Task: estimate the hybrid DFT (HSE06) result for Sn2Ge2Se3Te (space group Pm, #6) (uniaxial [010] strain of +3%).
Answer: calculated bandgap 1.0 eV

Q: What does rev-vdW-DF2 give for AlGa3As2Sb2 (space group Pmm2, #25) (biaxially strained by +1.6% in the (100) plane, cell otherwise fixed)?
A: The calculated bandgap is 0.0 eV.

Q: What does vdW-DF2 give for CuHfSc4 (space group P4/mmm, #123)?
A: The calculated bandgap is 0.0 eV.

Q: What does r²SCAN0+SOC give for RbCsH2Cl4 (space group I422, #97)?
A: The calculated bandgap is 7.7 eV.

Task: estimate the LDA+U result for GaAg2EuGe (space group I4mm, #107).
Answer: calculated bandgap 0.0 eV

In experiments on unstrained PbSe (cubic, Fm-3m), the band gap is 0.28 eV (direct).
Q: What does vdW-DF2 give for rock-salt PbSe (space group Fm-3m) (+1.2% biaxial strain in the (110) plane)?
A: The calculated bandgap is 0.6 eV.

Task: estimate the DD-RSH-CAM result for boron monoselenide (space group R-3m, #166) (at a pressure of 1 GPa).
Answer: calculated bandgap 2.7 eV

Q: What does LAK give for TiV3CN3 (space group Pm-3m)?
A: The calculated bandgap is 0.0 eV.

Task: estimate the r²SCAN+rVV10 result for NbWSe4 (space group P2/m).
Answer: calculated bandgap 0.0 eV

Q: What does MS-PBEl give for Sn2Pb2S3Se (space group R3m, #160)?
A: The calculated bandgap is 0.3 eV.

Q: What does HISS+SOC give for MoCo2Si3 (space group P-4m2, #115) (remark: doubtful)?
A: The calculated bandgap is 0.6 eV.

Q: What does LAK give for MnGa2Al6 (space group P-62m)?
A: The calculated bandgap is 0.0 eV.